DFT results

r²SCAN+SOC gives a (11-20)-oriented surface of BaSbAs in P3m1 (14.4 Å thick film) a computed band gap of 0.00 eV.

HSE06+D3(BJ) predicts that HfTiSnS6 in Cm (remark: doubtful: it includes the strain energy of another functional's geometry) has an energy of formation of -1.28 eV/atom.

PBEsol gives a neutral vacant Sr site in Sr<sub>3</sub>Ga<sub>3</sub>Ge<sub>2</sub>TaO<sub>14</sub> in P321 (46-atom supercell, elemental reference states) (remark: doubtful: the cell isn't fully relaxed) a defect formation energy of 10.61 eV.

r²SCAN+D4 gives a neutral vacant Se site (site 2 of 8) in In<sub>3</sub>GaSe<sub>4</sub> in P1 (32-atom supercell, elemental reference states) (remark: doubtful: it includes the strain energy of another functional's geometry) a defect formation energy of 2.49 eV.

TASK gives Si substituting for As in Li4SrAs2 in R-3m (1 in 14) (remark: doubtful) a net spin moment of the cell of 0.499 μB and a largest spin moment on one atom of 0.094 μB.

PBEsol predicts that the (110) surface of MnRhCoSi in F-43m (6.1 Å film) has a mean distance to the nearest neighbour of 2.416 Å, a distance between the film's outermost nuclei of 4.427 Å and a shortest distance between two atoms of 2.303 Å.

SOGGA predicts that a Zr-on-Hf substitution in ScHfPt<sub>4</sub>Al<sub>2</sub> in P-6m2 (1-in-4 replacement) has a density of states within about 0.4 eV of the Fermi level of 0.489 states/eV per atom.

HSE06 gives a neutral vacant Ga site in LaGaSe<sub>2</sub> in C2 (32-atom simulation cell) a computed widest gap near the Fermi level of 0.266 eV and a computed gap between filled and empty levels of 0.000 eV.

HSE06 gives a (110)-oriented surface of Er<sub>2</sub>Si<sub>2</sub>O<sub>7</sub> in C2/m (5.3 Å thick film) a net moment of 0.55 μB/atom.

PBEsol predicts that an As-on-Co substitution in CaF2-type CoSi<sub>2</sub> (1-in-8 replacement) has a density of states within about 0.4 eV of the Fermi level of 0.241 states/eV per atom.

r²SCAN+SOC predicts that the (100) surface of SrAuCuGe2 in I-4m2 (10.9 Å film) (remark: doubtful) has a density of states within about 0.2 eV of the Fermi level of 0.454 states/eV per atom.

r2SCAN predicts that CrCo2 in P21/m has a computed band gap of 0.00 eV.

WC gives Pt<sub>5</sub>CdP in P4/mmm a density of states within about 0.4 eV of the Fermi level of 0.450 states/eV per atom.

r²SCAN+D3(BJ) gives a two-dimensional (2D) nanosheet of WReSe<sub>4</sub> in Pmmn (3 ML) a cleavage energy of 0.49 J/m2.

r²SCAN+SOC predicts that a Sn-on-In substitution (11-fold site) in CaPdIn<sub>5</sub> in P4/mmm (1-in-20 replacement) (remark: doubtful: it includes the strain energy of another functional's geometry) has a substitution energy of 0.29 eV.

r²SCAN+D3(BJ) gives Ta substituting for V in H2VO3 in C2/c (25% Ta) a net spin moment of the cell of 4 μB and a largest spin moment on one atom of 1.153 μB.